[rev-vdW-DF2//r²SCAN+rVV10] bare GaN(112̄0), neutral B atom on Ga's site, 1.14 nm² slab cell (remark: r2SCAN+rVV10 missed its lab check): segregation energy from the fifth atomic plane to the topmost plane (negative means favourable) = -1.86 eV, ΔE(5→2) for segregation between atomic layers (negative if favourable) = -0.36 eV, ΔE_seg from the 5th to the 3rd atomic layer (negative favours segregation) = 0.00 eV, segregation energy E(L4) − E(L5) = -0.08 eV
[rev-vdW-DF2//r²SCAN+rVV10] clean InP(111)A-2×2, neutral Si atom on In's site, 1.80 nm² cell (remark: r2SCAN+rVV10 missed its lab check; may include the trapping of the dopant's carrier): segregation energy from the fifth atomic plane to the topmost plane (negative means favourable) = -0.05 eV, ΔE_seg from the 5th to the 3rd atomic layer (negative favours segregation) = -0.10 eV